DFT results

Compound & Symmetry & Functional & Minimum distance from N to its nearest neighbors [angstrom] & Longest N–neighbour distance in the first coordination sphere [angstrom] \\
\hline
Al2GaIn3N6 & Cm & GGA-PBEsol & 1.869 & 2.177 \\